Simulation summary

r2SCAN meta-GGA predicts that A15 SnMo₃ has a formation enthalpy of 0.05 eV per atom.